DFT results

## O-deficient site (V_O) with 2 H added, close to the a-Al2O3/a-InGa3Zn2O8 interface, 1.1 Å into the amorphous InGa3Zn2O8 from interface 1
r2SCAN results
remark: one site in one model; shallow levels aren't counted; the passivant doesn't stay bonded at the defect; includes a wider rearrangement of the stack
stable charge with the Fermi level at the VBM of amorphous InGa3Zn2O8: 4 e
stable charge with the Fermi level at the CBM of amorphous InGa3Zn2O8: 2 e